{"compound": "RbAlTe2", "space_group": "I4/mcm", "method": "r2SCAN meta-GGA", "calculated minimum direct band gap [eV]": 2.37, "calculated fundamental gap including spin–orbit effects [eV]": 2.04}
{"compound": "rhombohedral potassium scandium hafnium nitride KScHf3N5", "space_group": "No. 160", "method": "r2SCAN meta-GGA", "bulk modulus B [GPa]": 172}
{"compound": "orthorhombic hafnium zinc silicide HfZnSi", "space_group": "No. 62", "system": "(102) surface plane", "method": "r2SCAN meta-GGA", "work function φ [eV]": 4.55}
{"compound": "tetragonal ordered Ga0.2Al0.8As0.5P0.5", "space_group": "No. 115", "method": "HSE06 hybrid DFT", "calculated energy gap [eV]": 1.84}
{"compound": "rhombohedral sodium actinium telluride NaAcTe2", "space_group": "No. 166", "method": "r2SCAN+rVV10", "atomic volume [Å³ per atom]": 36.3}
{"compound": "PtAg3", "space_group": "P63/mmc", "method": "r2SCAN meta-GGA", "formation energy from the elements [eV per atom]": 0.00}
{"compound": "rhombohedral Sc2(CN2)3", "space_group": "No. 167", "system": "(01-12) surface plane", "method": "r2SCAN meta-GGA", "ionization potential [eV]": 6.62}
{"compound": "monoclinic scandium tantalum nitride ScTa3N6", "space_group": "No. 12", "method": "r2SCAN meta-GGA", "atomic volume [Å³ per atom]": 13.5}
{"compound": "monoclinic Hf2ZrTa2Fe2Os5Ir3Al5", "space_group": "No. 5", "system": "(101) surface plane, non-spin-polarized", "method": "r2SCAN meta-GGA", "surface energy γ [J m-2]": 3.05}
{"compound": "triclinic Tl2GeO3", "space_group": "No. 2", "method": "HSE06 hybrid DFT", "calculated energy gap [eV]": 2.64}
{"compound": "cubic intermetallic MgTiRuPt", "space_group": "No. 216", "system": "(210) surface plane", "method": "r2SCAN meta-GGA", "work function φ [eV]": 3.89}
{"compound": "monoclinic tantalum oxide Ta2O5", "space_group": "No. 12", "system": "(110) surface plane", "method": "r2SCAN meta-GGA", "ionization potential [eV]": 6.75}